Computed values

According to PET-OMat-S (machine-learned potential), tetragonal GaInPAs (P4̄m2, no. 115) (-1.2% biaxial strain in the (110) plane) has a lowest optical-branch frequency at the BZ center (negative for an imaginary mode) of 54.23 cm^-1.

According to MACE-MPA-0 (machine-learned potential), PdCo3 (Pm-3m) has a lowest optical-branch frequency at the BZ center (negative for an imaginary mode) of 92.26 cm^-1.

At the PET-MAD-S 1.6 (machine-learned potential) level, orthorhombic Ti₂HfZrSi₄ (Pmmm, no. 47) shows a lowest optical-branch frequency at the BZ center (negative for an imaginary mode) of -98.98 cm^-1.

At the AM05 level, rhombohedral MgGeN₂ (R3m, no. 160) shows a lowest optical-branch frequency at the BZ center (negative for an imaginary mode) of 147.1 cm^-1.

At the SevenNet-l3i5 (machine-learned potential) level, Hg4SeTe3 (P3m1) shows a lowest optical-branch frequency at the BZ center (negative for an imaginary mode) of 17.43 cm^-1.

At the GGA-PBE level, monoclinic MgNaBO₃ (C2/c, no. 15) (+1% uniaxial strain along [100]) shows a lowest optical-branch frequency at the BZ center (negative for an imaginary mode) of 45.02 cm^-1, a mean electronic dielectric constant ε_∞ of 2.703 and a mean long-wavelength refractive index of 1.644.

According to SevenNet-0 (machine-learned potential), Sr2ZrRuO6 (I4/m) has a lowest optical-branch frequency at the BZ center (negative for an imaginary mode) of -65.02 cm^-1.

At the SevenNet-0 (machine-learned potential) level, monoclinic Na₂H₂OTe (Pm, no. 6) shows a lowest optical-branch frequency at the BZ center (negative for an imaginary mode) of 65.76 cm^-1.